According to TASK, ZnHg2Cd3S6 (space group P3m1) has a directionally averaged hole effective mass (harmonic mean) of 0.463 mₑ. According to r2SCAN, SnPb6STe6 (space group R3m) has a directionally averaged hole effective mass (harmonic mean) of 0.157 mₑ. According to HISS, TiZrSr2O6 (space group Fm-3m) (remark: doubtful) has a directionally averaged hole effective mass (harmonic mean) of 1.143 mₑ. According to PBEsol, Ti3ZrO8 (space group Pm) has a directionally averaged hole effective mass (harmonic mean) of 1.497 mₑ. According to PBEsol, Zn4MgS3Se2 (space group R3m) has a directionally averaged hole effective mass (harmonic mean) of 0.360 mₑ. At the PBEsol level, ZnTiBr6 (space group R-3) shows a directionally averaged hole effective mass (harmonic mean) of 0.585 mₑ. At the MN15-L level, MgNaSbI6 (space group P312) shows a directionally averaged hole effective mass (harmonic mean) of 1.385 mₑ. According to LDA, 2H-CuYO2 (+1.2% biaxial strain in the (10-10) plane) (remark: doubtful) has a directionally averaged hole effective mass (harmonic mean) of 1.635 mₑ. According to revTPSS, tetragonal AuCsBr3 perovskite (space group I4/mmm) (-1.6% biaxial strain in the (001) plane) has a directionally averaged hole effective mass (harmonic mean) of 0.148 mₑ, a ΔE vs. the undeformed cell of 2.399 meV atom⁻¹ and a mean in-plane stress σ_∥ (positive = tensile) of -0.697 GPa. According to r2SCAN+D3(BJ), C16H8N2 (space group P-1) (at 2 GPa) has a directionally averaged hole effective mass (harmonic mean) of 2.037 mₑ. At the SCC-DFTB+LJ (tight binding) level, C20H14N4 (space group P-1) (at 3 GPa) (remark: doubtful) shows a directionally averaged hole effective mass (harmonic mean) of 5.043 mₑ. At the HSE06 level, Rb4HClBr2 (space group P2/m) (remark: doubtful) shows a directionally averaged hole effective mass (harmonic mean) of 4.441 mₑ. At the BEEF-vdW level, Na3Ba3As2Bi (space group P-62m) (at 3 GPa) shows a directionally averaged hole effective mass (harmonic mean) of 0.272 mₑ. According to r2SCAN, SnIn2Br2I4 (space group C2/m) has a directionally averaged hole effective mass (harmonic mean) of 1.120 mₑ. According to optB88-vdW, C10H9N3 (space group P-1) (at 2 GPa) has a directionally averaged hole effective mass (harmonic mean) of 2.491 mₑ. At the r2SCAN+D3(BJ) level, C2F6Hg2O6S2 (space group P-1) (at 6 GPa) (remark: doubtful) shows a directionally averaged hole effective mass (harmonic mean) of 4.948 mₑ.